Computed values

- C5Ta2Zr3 in #166: DFT-PBEsol volume per atom 11.9 Å3/atom